hydroxylated bixbyite Y2O3(111), with 3.1 bridging OH per nm², after replacing 3.1 OH per nm² by Br, 1.94 nm² cell by r2SCAN+rVV10 → valence-band maximum (VBM) of the upper half-slab on the absolute vacuum scale -7.00 eV, CBM of the slab's upper half vs. vacuum -2.42 eV
H_O (one H on an O site) in amorphous Al-Sn-Zn oxide with Al:Sn:Zn = 1:2:4, EF − E_CBM = 0, vs. ½O2 and ½H2 by HSE06 (relaxed in HSE06) (remark: a learned potential made the glass; not checked against measurements; some of its traps are shallow in r2SCAN, and may ionise in a larger cell; at some sites another trap is over 1 eV lower) → σ(E_f) over sites, q = -1 0.62 eV
GaMe3 adsorbed on TiN(111), with a full layer of F in the places of the next N, coverage 1.08 per nm², intact by rev-vdW-DF2 (remark: not checked against measurements; an idealized termination) → E_slab+ads − E_slab − E_ads,free -0.39 eV
Zr-alloyed PbTiO3 perovskite with 4 Zr on the Ti sublattice per 8 formula units, Cc structure, single quasi-random supercell, no applied stress, pseudo-cubic axes a, b, c from shortest to longest by LDA (remark: not checked against measurements; includes local shifts around the defects) → mean polar off-centring of titanium along the a axis 0.116 angstrom, average polar displacement of Ti along b 0.176 angstrom, c component of the average Ti polar displacement 0.176 angstrom
B substituting for the Ge atom at a dangling-bond site (three Ge back bonds) near the GeO2/Ge(001) interface, at a depth of 0.8 Å in the Ge from interface 1 by TASK (remark: one site in one model; one charge is only metastable; the same calculation in HSE06 missed its lab check) → thermodynamic charge-state transition energy (-1/-2) from the top of the germanium valence band 1.05 eV
fcc Ir Σ5 (310)[001] symmetric tilt grain boundary with Cu segregant, Ir-site substitution, solute areal density 4.28 nm⁻² by PBEsol + Landauer transport (remark: the same calculation in r2SCAN missed its lab check on pure metals' clean boundaries; may not be converged) → excess specific resistance relative to the clean boundary -0.061 fΩ m², resistance–area product (RA) 0.723 fΩ m², mean electron reflectivity 59.8 %, Landauer conductance per unit area 0.8268 ×10¹⁵ S/m²
Ta5N6 in P63/mcm, #193, point defect Zr_i by RPBE on r2SCAN geometries (remark: not checked against measurements; it pushes an atom of Ta off its site) → solution energy of Zr relative to bulk Zr 0.26 eV
bilayer of GaSe-type GaInSe2 (Se-Ga-In-Se from the bottom) on GaSe-type GaInSe2 (Se-In-Ga-Se from the bottom) sliding from AbbA BccB to AbbA CaaC stacking, stacking order: bottom → top, anions: uppercase by HSE06-D3(BJ) on r2SCAN+rVV10 geometries (remark: not checked against measurements) → change in the potential step ΔV = V(vacuum above) − V(vacuum below) 24.1 mV, out-of-plane 2D switchable polarisation (magnitude of ΔPz/2) 0.107 pC/m
SiGe etching by aqueous HF2⁻ plus NH4⁺ (cluster SiH2(OH)-GeH3, Si-Ge bond broken), with 3 extra water molecules treated explicitly, 1 mol L⁻¹ preassembled etchant, via an associative pathway by r2SCAN-D4/SMD//B3LYP-D4 (remark: this method missed its lab check) → G_rel of the product complex (25 °C, reference: infinitely separated reactants) -85.2 kJ/mol
shorted BaTiO3-based FeCAP (P4mm phase, (001) orientation) with Pt(001) electrodes, film of 17 cation layers with BaO ends, face-centred cubic Pt in-plane strained to the film, abrupt, one domain, complete Ca substitution of the top interface's outermost cations, polarization pointing away from the top interface, planes numbered from the interface that P points away from by r2SCAN+rVV10 (remark: not checked against measurements) → DOS at the Fermi level in cation layer 13 1.4e-06 per eV per cation, DOS at the Fermi level in cation layer 14 0.00036 per eV per cation, DOS at the Fermi level in cation layer 15 0.00012 per eV per cation, DOS at the Fermi level in cation layer 16 0.0061 per eV per cation, DOS at the Fermi level in cation layer 17 0.018 per eV per cation
amorphous In-Ga-Zn-O (In:Ga:Zn = 3:1:1), In atom (bonded to 6 O; 3.07 Å from the defect) at an O vacancy with one H 2.2 Å away (charge -1; as H on metal; the missing O was bonded to 2 In and 1 Zn; the metals nearest to the vacant site are In at 1.6 Å, Zn at 1.7 Å, In at 2.4 Å, Ga at 3.3 Å and In at 3.5 Å) by r²SCAN (remark: such values missed their lab check, which had only other elements; a learned potential made the glass; it may ionize in a larger cell; metals trap two of the electrons, and in HSE06 such forms are almost never as stable as charge +1) → ¹¹⁵In C_Q 199 MHz, ηQ 0.27
free-standing (001) slab of polar orthorhombic (Pca21) Hf0.5Zr0.5O2 with 6 cation layers, polar c axis, alternating Hf and Zr planes, 1 HF adsorbed on each surface per 26 Å² cell, surfaces labeled by the as-cut polarization by PBEsol on r2SCAN+rVV10 geometries (remark: not checked against measurements; the film left that phase as it relaxed, and what it became depends on the search; rough, as the bare film leaves this phase) → ΔE per adsorbed HF with respect to the clean film (negative when adsorption is favored) -2.247 eV
reaction Co(Me-amd)2* → Co(Me-amd)* + Me-amd* on Co(0001), Me-amd: N,N'-dimethylacetamidinate by RPBE//rev-vdW-DF2 (remark: this method puts whole depositions too far uphill) → reaction energy with each species adsorbed separately -0.59 eV
diamond-cubic Ge in Fd-3m, #227, (S_Ge–V_Ge) defect complex, at the measured lattice, charge -1, spin 1/2, about Cs symmetry, nucleus: Ge with 4 Ge at 2.45 to 2.51 Å, 4.44 Å from the atom with the most spin, mean of 2 alike by r2SCAN on HSE06 geometries (remark: probably depends on the cell's size; sensitive to the k-mesh) → Voronoi atomic spin population ρ 0.015 electrons
one Ir atom inserted into an a-C:H network containing 36% hydrogen, for q = 0, averaged over cells with only the lowest-energy site of each counted by r²SCAN (remark: this method missed its lab check; the glass is a bond-switching model; charge or spin leaves the guest in some cells) → d_min(Ir–X), X = any neighbouring atom 1.79 angstrom
gaseous As(NMe2)2, name: bis(dimethylamido)arsenic by G0W0@ωB97X-D3(BJ)//ωB97X-D3(BJ) (remark: not checked against measurements) → binding energy of occupied level 1, counted from the highest, with levels of like energy grouped 6.6 eV, binding energy of occupied level 2, counted from the highest, with levels of like energy grouped 7.9 eV, binding energy of occupied level 3, counted from the highest, with levels of like energy grouped 8.4 eV, binding energy of occupied level 4, counted from the highest, with levels of like energy grouped 9.2 eV, binding energy of occupied level 5, counted from the highest, with levels of like energy grouped 9.9 eV, binding energy of occupied level 6, counted from the highest, with levels of like energy grouped 10.6 eV
the reaction CH3CHCHC* → CH3CCHC* + H* on Rh(100) by RPBE//rev-vdW-DF2 (remark: not checked against measurements) → reaction energy with each species adsorbed separately 0.31 eV
SiO2 (amorphous, low density), reaction Si-O + H2 → Si-H + H-O of one molecule with one Si-O bond, attack on Si bonded to 4 O, cleaving one typical 1.62 Å bond to O that bridges 2 Si at 129° by rev-vdW-DF2 on r2SCAN+rVV10 geometries (remark: barely checked against measurements; the glass is a bond-switching model; probably about 0.2 eV too low, to judge by coupled cluster on molecules) → E(TS) − E(free molecule) − E(empty glass) 2.51 eV, activation barrier ΔE‡ referenced to the molecule's most stable precursor state at the bond 2.60 eV
amorphous In-Ga-Zn-O (In:Ga:Zn = 1:3:6), O atom (bonded to 1 Ga and 3 Zn; 3.83 Å from the defect) at interstitial H (charge +1; as a hydroxyl; nearest metals Zn at 2.3 Å, Zn at 2.4 Å, Zn at 2.5 Å, Ga at 2.8 Å and Zn at 2.8 Å) by r²SCAN (remark: not checked against measurements; a learned potential made the glass; without the cell's charged background, about 0.2 eV higher per unit of positive charge; with the core hole its sign may differ) → initial-state O 1s core-level shift (CLS) from the mean O binding energy in the defect-free film 0.69 eV, O 1s binding energy shift in the initial-state approximation, relative to the same atom without the defect 0.09 eV
4H-SiC, (Cl_C–Sc_Si) defect complex, 4H polytype, charge -1, spin 1/2, on the hexagonal site of C and the quasi-cubic site of Si, about C1 symmetry, nucleus: C with 4 Si at 1.88 to 1.89 Å, 4.38 Å from the atom with the most spin by r2SCAN on HSE06 geometries (remark: in a test radical the isotropic part was over 25% off the all-electron value) → isotropic ¹³C hyperfine coupling constant 23.8 MHz, ¹³C anisotropic hyperfine parameter b (A∥ = a + 2b) 1.40 MHz
YAl3N4 in Cm, #8, point defect Rh_Y, ordered alloy by r2SCAN with HSE06 band edges (remark: less sure for a partly filled d or f shell; the host's gap may be too narrow) → (2+/+) CTL above the VBM 1.00 eV, (2+/+) CTL below the CBM 2.71 eV, (+/0) CTL above the VBM 1.89 eV, (+/0) CTL below the CBM 1.82 eV, (0/-) CTL above the VBM 2.59 eV, (0/-) CTL below the CBM 1.12 eV
gaseous Zr(NHtBu)(OMe)3, name: (tert-butylamido)trimethoxozirconium by PBE0-D3(BJ)//ωB97X-D3(BJ) (remark: not checked against measurements) → IE_v 7.79 eV, adiabatic ionization energy 7.23 eV
aqueous-phase hydrolysis of the Si-O linkage by H3O⁺ in the Si(OH)F2-OSiH3 cluster representing SiO2, 6 additional explicit H₂O, etchant at 1 mol L⁻¹, associative reaction path by ωB97M-V/SMD//B3LYP-D4 (remark: this method missed its lab check; probably too high, as the hydronium must stay beside the bond) → ΔG of the reactant complex vs. separated reactants (25 °C) 23.0 kJ/mol, ΔG_TS1 relative to the sum of the isolated reactants (Si–O bond making, T = 25 °C) 45.2 kJ/mol, ΔG of the first intermediate (adduct) vs. separated reactants at 25 °C 30.6 kJ/mol, relative free energy of the second transition structure (H transfer) at 25 °C, with the sum of the isolated reactants set to zero 41.7 kJ/mol, second-intermediate free energy referenced to the free reactants (adduct, 25 °C) 34.8 kJ/mol, Gibbs free energy of TS3 (H transfer) relative to the separated reactants at 25 °C 59.9 kJ/mol
cubic GaAs, vanadium substitutional on Ga, charge -1, spin 3/2, about C3v symmetry, nucleus: V with 4 As at 2.50 to 2.51 Å, part of the defect and with the most spin by r2SCAN on HSE06 geometries → Voronoi atomic spin population ρ 2.677 electrons
Zr in P63/mmc, #194, vacancy-assisted Pt migration, Zr-site substitutional–vacancy pair, vacancy also on the Zr site by PBEsol on r2SCAN geometries (remark: the same calculation in r2SCAN missed its lab check on differences between solutes) → intrinsic diffusion activation energy (equilibrium vacancies) 3.00 eV, diffusion activation energy at constant vacancy concentration 0.83 eV
gaseous Al(OH2), name: aquaaluminium by binary-encounter-Bethe (BEB) theory on G0W0 levels//ωB97X-D3(BJ) (remark: not checked against measurements; a structure keeps a stray imaginary mode) → Maxwellian EII rate coefficient at kT_e = 2 eV 4.2e-15 m³/s, Maxwellian EII rate coefficient at kT_e = 3 eV 1.4e-14 m³/s, Maxwellian EII rate coefficient at kT_e = 5 eV 4e-14 m³/s, Maxwellian EII rate coefficient at kT_e = 10 eV 1.1e-13 m³/s
Sr-substituted wurtzite Zn0.67Mg0.33O (16.7% cation-site substitution), no applied stress, one SQS realization with cell contents Zn24Mg16Sr8O48, uniformly poled (one domain) by r2SCAN+rVV10 (remark: not checked against measurements) → C11 154 GPa, C12 99 GPa, C13 92 GPa, C33 160 GPa, C44 33 GPa
rutile SnO2, (Ga_Sn–Ga_Sn) defect complex, charge -1, spin 1/2, about Cs symmetry, nucleus: Sn with 6 O at 2.05 to 2.10 Å, 3.64 Å from the atom with the most spin by HSE (remark: the isotropic part lacks core polarization) → smallest-magnitude ¹¹⁹Sn A-tensor principal component 8.79 MHz, intermediate-magnitude principal value of the ¹¹⁹Sn hyperfine tensor 10.1 MHz, principal ¹¹⁹Sn hyperfine coupling constant of largest magnitude 10.5 MHz
Si(100)-(2×1):Cl with one Cl per dimer atom, etch step ClF3(g) → ClF (near the surface, with no covalent bond to it) + F (held as an anion, near the surface but with no covalent bond to it) + F (on the site's own Si), with the surface's Si-Si parted (the first reaction of ClF3 near the Si-Si dimer bond of (*Si)2(*SiCl)SiCl), 1.18 nm² slab model by rev-vdW-DF2//r2SCAN+rVV10 (remark: not checked against measurements) → pre-reaction adsorption energy (negative = favorable) -0.31 eV
Al(CH3CH(CH2)CH3)2(CH3) adsorbed on Al-terminated D023-ZrAl3(110) by r2SCAN+rVV10//rev-vdW-DF2 (remark: the same calculation in rev-vdW-DF2 missed its lab check on binding energies; some starts fell apart, so it may be short-lived) → harmonic ΔG_ads at 200 °C, 10 Pa -0.07 eV, harmonic ΔG_ads at 300 °C, 10 Pa 0.25 eV, harmonic ΔG_ads at 400 °C, 10 Pa 0.57 eV
wurtzite AlN in P63mc, #186, (Li_Al–Ti_Al) defect complex, charge +1, spin 1, about C1 symmetry, nucleus: Al with 4 N at 1.87 to 1.90 Å, 3.18 Å from the atom with the most spin by PBEsol on HSE06 geometries (remark: the ground state is unsure; the isotropic part lacks core polarization) → isotropic ²⁷Al HFCC -9.58 MHz, ²⁷Al dipolar hyperfine coupling b (A∥ = a_iso + 2b) 0.43 MHz
MgZn7Se8 in F-43m, #216, point defect Cl_i, ordered alloy by r²SCAN → Bader charge on Cl for defect charge state q = +1 -0.72 e, Bader charge on Cl for defect charge state q = -1 -0.78 e